First-principles data

one H sitting in an O vacancy of amorphous In-Zn oxide having In:Zn = 1:3, charge 0, with H bonded to Zn at 1.62 Å, In at 1.97 Å, and 2.52 Å from the nearest O; r2SCAN (remark: a learned potential made the glass); Bader net charge on hydrogen -0.45 e